Computed values

- In$_{3}$AsSb$_{2}$ [P-4m2], silicon replacing indium (Si$_\text{In}$) (site 3 of 4), 1 in 12: vdW-DF-cx (remark: doubtful: it includes the strain energy of another functional's geometry) energy of substitution 0.97 eV
- YAgSe$_{2}$ [P-3m1]: HSE06 calculated lowest direct bandgap 2.445 eV
- In$_{5}$Ga$_{2}$P$_{5}$As$_{2}$ [Imm2], antimony replacing arsenic (Sb$_\text{As}$) (next to 4 In), 1 in 4: HSE06 calculated largest spacing between adjacent energy levels near the Fermi level 0.915 eV, calculated E$_{gap}$ (HOMO-LUMO) 0.915 eV
- CsInBr$_{3}$ [R-3], (10-10) slab, 7.0 Å film: GAM electron affinity χ 3.49 eV
- Y$_{2}$Co$_{5}$Ni$_{5}$ [Pmmm]: PBEsol+DMFT largest paramagnetic-state d-shell local moment at long times 0.723 μB, max. instantaneous d moment 1.571 μB
- Zn$_{4}$HfSnO$_{8}$ [P2/m], sulfur replacing oxygen (S$_\text{O}$) (next to 2 Sn and 2 Zn), 1 in 16: r²SCAN energy of substitution 2.90 eV
- HfPd$_{2}$Cu [Pmmn], (100) slab, 6.8 Å film: r²SCAN mean nearest-neighbour (NN) spacing 2.697 Å, film thickness (nucleus to nucleus) 4.530 Å, shortest interatomic contact 2.677 Å
- Pb5CdSe6 [C2/m], (010) surface, 19.1 Å film: r²SCAN calculated E$_{gap}$ 0.90 eV